Simulation summary

Bi3In3La2 (space group Pmmm) | r2SCAN+rVV10 | shear modulus 24 GPa | E 64 GPa
In3ZnPd4 (space group P4/mmm) | DFT-r2SCAN | magnetization M 0.00 μB per atom
CuGd3O6 (space group P-1), (110) facet | r2SCAN+U+rVV10 (remark: perhaps lowered by a distortion) | surface energy per unit area 1.17 J/m2
GdS2H (space group P2_1/c), (100) facet | r2SCAN+rVV10 | surface energy per unit area 0.44 J/m2
CaSbO3 (space group R3) | G0W0 with the Bethe-Salpeter equation (from r2SCAN) (remark: estimated for the indirect exciton, with the direct one at 3.54 eV) | calculated G0W0+BSE optical gap 3.21 eV
ordered InTe0.5S2.5 (space group P1) | DFT-r2SCAN | magnetization M 0.00 μB per atom
Li2KAs (space group Pmmn) | r2SCAN+rVV10 | shear modulus 15 GPa | E 37 GPa
Al8In3YSb12 (space group P1), (101) facet | DFT-r2SCAN | surface energy per unit area 0.56 J/m2